GGA-PBEsol predicts that Co3 Cu1 Pt2 (C2/m, #12) (-2.25% biaxial strain in the (001) plane) has a density of states within about 0.2 eV of the Fermi energy of 0.839 states/eV per atom, a spin polarization near the Fermi level of -59.96 %, a maximum site-projected spin moment of 1.770 μ_B, a strain energy per atom of 15.40 meV atom⁻¹ and a mean in-plane stress (negative in compression) of -8.878 GPa.
rev-vdW-DF2 gives Ag7Pb3 (C2/m) (at 10 GPa) a density of states within about 0.2 eV of the Fermi energy of 0.289 states/eV per atom.
GGA-PBEsol gives Ni5Ag3 (Fmmm) (-1.2% uniaxial strain along [100]) a density of states within about 0.2 eV of the Fermi energy of 1.396 states/eV per atom, a spin polarization near the Fermi level of -64.97 %, a maximum site-projected spin moment of 0.480 μ_B, a strain energy per atom of 1.027 meV atom⁻¹ and a longitudinal stress in uniaxial tension (+) or compression (−) of -2.291 GPa.
GGA-PBEsol gives Ir7 Sn1 (Fm-3m, #225) (+1.6% uniaxial strain along [110]) a density of states within about 0.2 eV of the Fermi energy of 0.816 states/eV per atom, a strain energy per atom of 5.167 meV atom⁻¹ and a longitudinal stress in uniaxial tension (+) or compression (−) of 6.977 GPa.
HSE06 hybrid DFT predicts that S1 Te3 Zr2 (Pm, #6) has a density of states within about 0.2 eV of the Fermi energy of 0.057 states/eV per atom.
r2SCAN meta-GGA predicts that Bi2 La2 Ni1 Pd1 (P-6m2, #187) (on the lattice of La2PdNiSb2) has a density of states within about 0.2 eV of the Fermi energy of 0.429 states/eV per atom.
GGA-PBEsol gives In3 Pd2 Y3 (P-62m, #189) (-2.4% biaxial strain in the (0001) plane, other dimensions held) a density of states within about 0.2 eV of the Fermi energy of 0.616 states/eV per atom, a strain energy per atom of 17.00 meV atom⁻¹ and a mean in-plane stress (negative in compression) of -5.246 GPa.
r2SCAN meta-GGA gives Al5 Co4 Ru1 (Cmmm, #65) a density of states within about 0.2 eV of the Fermi energy of 0.245 states/eV per atom.
r²SCAN+rVV10 predicts that Cu1 Fe2 Se4 (C2/m, #12) has a density of states within about 0.2 eV of the Fermi energy of 0.606 states/eV per atom, a spin polarization near the Fermi level of 22.58 % and a maximum site-projected spin moment of 2.943 μ_B.
GGA-PBEsol gives Y2NiCd (P21/m) a density of states within about 0.2 eV of the Fermi energy of 0.781 states/eV per atom.
HSEsol predicts that Hf4 Mo1 (R-3m, #166) has a density of states within about 0.2 eV of the Fermi energy of 0.513 states/eV per atom.
HSE06 hybrid DFT gives AgZnIn2 (R-3m) (+2.4% biaxial strain in the (0001) plane, other dimensions held) (remark: doubtful: the k-mesh, or the interpolation on it, may be too coarse) a density of states within about 0.2 eV of the Fermi energy of 0.288 states/eV per atom and a ⟨v_F⟩ of 10.49 10⁵ m/s.
HLE17 predicts that Al3 Ni2 Pt1 (P3m1, #156) has a density of states within about 0.2 eV of the Fermi energy of 0.433 states/eV per atom.
GGA-PBEsol predicts that La5 Se4 Ti1 (I4/m, #87) has a density of states within about 0.2 eV of the Fermi energy of 0.893 states/eV per atom, a spin polarization near the Fermi level of 13.21 % and a maximum site-projected spin moment of 1.795 μ_B.
rev-vdW-DF2 gives In2Fe2STe3 (P3m1) a density of states within about 0.2 eV of the Fermi energy of 0.743 states/eV per atom, a spin polarization near the Fermi level of -35.79 % and a maximum site-projected spin moment of 1.573 μ_B.
r2SCAN meta-GGA gives Ga1 Pd1 Sc1 (P-62m, #189) a density of states within about 0.2 eV of the Fermi energy of 0.568 states/eV per atom.
r2SCAN meta-GGA gives TiSi2-type titanium digermanide (+3% uniaxial strain along [100]) a density of states within about 0.2 eV of the Fermi energy of 0.333 states/eV per atom, a strain energy per atom of 8.923 meV atom⁻¹ and a longitudinal stress in uniaxial tension (+) or compression (−) of 5.929 GPa.
r2SCAN meta-GGA predicts that Al1 Au3 Mg4 (R-3m, #166) has a density of states within about 0.2 eV of the Fermi energy of 0.255 states/eV per atom.
Experimentally, Mn4N (Pm-3m) has an ordered moment of 3.9 μB (for Mn, corner site, neutron diffraction). Experimentally, Mn4N (Pm-3m) has a magnetic anisotropy constant of 0.088 MJ/m³ (uniaxial Ku, epitaxial (100) film on MgO(001), c/a 0.99, sputtered film). DFT-LDA predicts that Mn4N (Pm-3m) has a density of states within about 0.2 eV of the Fermi energy of 0.923 states/eV per atom, a spin polarization near the Fermi level of 54.86 %, a maximum site-projected spin moment of 2.618 μ_B, a magnetocrystalline anisotropy energy (MAE, easy axis positive) of 0.000 meV atom⁻¹, a magnetocrystalline anisotropy energy per unit volume (positive values favor an easy axis) of 0.000 MJ/m³ and an element-resolved orbital moment for the most magnetic element of 0.017 μ_B.
r2SCAN meta-GGA predicts that Pt1 Rh1 W6 (P4/mmm, #123) (+1% uniaxial strain along [001]) has a density of states within about 0.2 eV of the Fermi energy of 0.842 states/eV per atom, a strain energy per atom of 0.688 meV atom⁻¹ and a longitudinal stress in uniaxial tension (+) or compression (−) of 1.663 GPa.
PBEsol+SOC predicts that Fe1 O6 Sb2 (P-31m, #162) has a density of states within about 0.2 eV of the Fermi energy of 0.485 states/eV per atom, a maximum site-projected spin moment of 3.661 μ_B and a maximum absolute m_orb over all atomic sites of 0.132 μ_B.
GGA-PBEsol predicts that ZrTi2VC4 (C2/m) (-2.4% biaxial strain in the (001) plane) (remark: doubtful: the average over energy may be far from the value at the Fermi level itself, and can even change the other way) has a density of states within about 0.2 eV of the Fermi energy of 0.279 states/eV per atom.
r2SCAN meta-GGA gives RhAs (Pnma) (+1.6% uniaxial strain along [001]) a density of states within about 0.2 eV of the Fermi energy of 0.442 states/eV per atom, a strain energy per atom of 1.789 meV atom⁻¹ and a longitudinal stress in uniaxial tension (+) or compression (−) of 2.321 GPa.
HSE12s gives Au3 Cu1 Re1 (C2/c, #15) (-3% biaxial strain in the (100) plane) (remark: doubtful: the cells may differ in a second way, such as a distortion that only some of them made, so their differences needn't come from the stated change) a density of states within about 0.2 eV of the Fermi energy of 0.278 states/eV per atom, a spin polarization near the Fermi level of 11.65 % and a maximum site-projected spin moment of 2.354 μ_B.
WC predicts that trimanganese silicide (Pm-3n, #223) (remark: doubtful) has a density of states within about 0.2 eV of the Fermi energy of 1.457 states/eV per atom.
GGA-PBEsol predicts that Bi2 In4 S1 Se1 (I-4m2, #119) has a density of states within about 0.2 eV of the Fermi energy of 0.307 states/eV per atom.
PBEsol+SOC predicts that EuSe2 (I4/mmm) (remark: doubtful) has a density of states within about 0.2 eV of the Fermi energy of 1.810 states/eV per atom.
Experiment gives unstrained MnSn2 (tetragonal, I4/mcm) an ordered moment of 2.33 μB (for Mn, 4.2 K). GGA-PBEsol predicts that manganese distannide (I4/mcm, #140) (+2.4% uniaxial strain along [001], other dimensions held) has a density of states within about 0.2 eV of the Fermi energy of 0.572 states/eV per atom, a spin polarization near the Fermi level of -29.96 %, a maximum site-projected spin moment of 2.307 μ_B, a magnetocrystalline anisotropy energy (MAE, easy axis positive) of -0.156 meV atom⁻¹, a magnetocrystalline anisotropy energy per unit volume (positive values favor an easy axis) of -1.304 MJ/m³ and an element-resolved orbital moment for the most magnetic element of 0.036 μ_B.
revTPSS predicts that La2 N2 Te2 Ti1 (I4/mmm, #139) (on the lattice of La2TiN2Se2) has a density of states within about 0.2 eV of the Fermi energy of 0.068 states/eV per atom.
DFT-LDA predicts that Ag1 La1 Ni4 (F-43m, #216) has a density of states within about 0.2 eV of the Fermi energy of 1.026 states/eV per atom.
GGA-PBEsol predicts that C3 Mo1 N1 Ti3 (R3m, #160) has a density of states within about 0.2 eV of the Fermi energy of 0.371 states/eV per atom, a modulus of rigidity (Hill average) of 206.8 GPa, a Young's modulus (Voigt–Reuss–Hill average) of 504.1 GPa, an elastic stiffness constant C11 of 569.5 GPa, an elastic stiffness constant C12 of 148.4 GPa and an elastic stiffness constant C13 of 179.5 GPa.
r2SCAN meta-GGA gives As1 Hf6 Sb2 (P-62m, #189) a density of states within about 0.2 eV of the Fermi energy of 0.739 states/eV per atom.